Computed values

Q: What does PBE0-D3(BJ) give for gaseous TiH?
A: The Ti-H distance (centre to ligand) is 1.757 Å, the intrinsic atomic orbital charge on the central Ti is 0.40 e and the Bader charge on the central Ti is 0.58 e.